## monoclinic GeSiON2 (P21, #4)
r2SCAN results
cell volume per atom: 13 Å^3/atom